BiTeI, sheet, +0.75% biaxial strain in its plane; r²SCAN; strain energy 0.541 meV atom⁻¹; average in-plane stress (tensile positive) 0.281 N/m
Ta₄VCN₄ (space group Cm), +1.5% [001] uniaxial strain; PET-MAD-S 1.6 (machine-learned potential); strain energy 3.773 meV atom⁻¹; stress along the uniaxial loading direction (positive for tension) 7.261 GPa
orthorhombic platinum monosilicide (space group Pnma), shear strain of +2.4% between the [100] and [001] directions; PET-OMat-S (machine-learned potential); strain energy 2.618 meV atom⁻¹; τ_shear 2.280 GPa
Mo₄STe₇ (space group Pm), shear strain of +1.2% between the [100] and [001] directions; DFT-LDA; strain energy 0.211 meV atom⁻¹; τ_shear 0.238 GPa
MgZn2O3 (space group Cm), +2% uniaxial strain along [010]; revPBE (remark: doubtful: it includes the strain energy of another functional's geometry); strain energy 0.734 meV atom⁻¹
magnesium zinc sulfide MgZn₃S₄ (space group P4̄3m), -1.5% equibiaxial strain in (111); GGA-PBE; strain energy 4.389 meV atom⁻¹; average in-plane stress (tensile positive) -2.033 GPa
Ge₂Sb₂Se₅ (space group Cm), +1.6% equibiaxial strain in (010); GGA-PBEsol; strain energy 3.420 meV atom⁻¹; average in-plane stress (tensile positive) 1.315 GPa
LiNbO2 (space group P63/mmc), +1% biaxial strain in the (11-20) plane; PET-MAD-S 1.6 (machine-learned potential); strain energy 1.800 meV atom⁻¹; average in-plane stress (tensile positive) 2.920 GPa
magnesium cadmium zinc oxide MgCdZn₂O₄ (space group Pm), uniaxial strain ∥ [010]: +3.6%, transverse dimensions constant; GGA-PBE; strain energy 8.052 meV atom⁻¹; stress along the uniaxial loading direction (positive for tension) 5.498 GPa
AgCu2Au (space group P3m1), +2.4% biaxial strain in the (10-10) plane; PET-MAD-S 1.6 (machine-learned potential); strain energy 8.111 meV atom⁻¹; average in-plane stress (tensile positive) 3.618 GPa
AuCuSn8 (space group C222), +0.5% uniaxial strain along [010]; GGA-PBE (remark: doubtful: the k-mesh, or the interpolation on it, may be too coarse); strain energy 0.104 meV atom⁻¹; stress along the uniaxial loading direction (positive for tension) 0.222 GPa
InBNP (space group P3m1), -1.6% equibiaxial strain in (0001); PBE+D3; strain energy 6.737 meV atom⁻¹; average in-plane stress (tensile positive) -4.997 GPa